Simulation summary

Calculations on intermetallic W3Mo2 [#69] (biaxially strained by -2% in the (001) plane) with PBEsol yield a DOS within ~0.2 eV of EF of 0.534 states/eV per atom and a ⟨σ∥⟩ (tension positive) of -11.63 GPa. With PBEsol, we obtain for SnZrNb2O8 (tin zirconium niobium oxide) [#25] (in the SnZrTi2O8 lattice) (remark: doubtful) a DOS within ~0.4 eV of EF of 0.481 states/eV per atom.